[rev-vdW-DF2] Si(CH3)(N(CH3)2) adsorbed on W(110): net charge of the adsorbed species by Bader analysis = -0.26 e, ΔΦ_ads at an area of 1.14 nm² per adsorbate = -0.76 eV, highest harmonic vibrational frequency of the adsorbate = 3019 cm-1
[HSE06-D3(BJ)//r²SCAN+rVV10] ZnF2(110), ligand transfer F* + SiCl3(CH3) → Cl* + SiFCl2(CH3), which hands Cl to a top Zn atom (originally bonded to 5 F), cell area 1.65 nm² (remark: not checked against measurements): energy of the most strongly bound state found relative to the separated reactants = -1.75 eV, energy change from the most tightly bound state found to the separated products = 1.04 eV
[r²SCAN+rVV10] OH-covered monoclinic HfO2(-111) (2.3 terminal OH nm⁻², 2.3 bridging OH nm⁻²), gain peak (mostly the antisymmetric C-H stretch of CH3 bonded to In; the higher in wavenumber of 2 such) in the infrared difference spectrum (after less before, reacting groups only, field normal to the surface, 20 cm-1 line width) of the step O-H* + InMe3 → O-InMe2* + CH4, simulation cell of 1.3 nm² (remark: such values missed their lab check in r2SCAN+rVV10; noisy force constants; the product may have lower forms): harmonic vibrational wavenumber ν̃ = 3136 cm-1
[scalar-relativistic ωB97M-V] pair of neutral Ta and Pb atoms in vacuum, lowest-energy state found, with respect to the isolated atoms (remark: not checked against measurements): V(r = 0.45 Å) = 7881.0 eV, V(r = 0.5 Å) = 5493.8 eV, V(r = 0.6 Å) = 2824.2 eV, V(r = 0.7 Å) = 1569.6 eV, V(r = 0.8 Å) = 912.7 eV, V(r = 0.9 Å) = 550.7 eV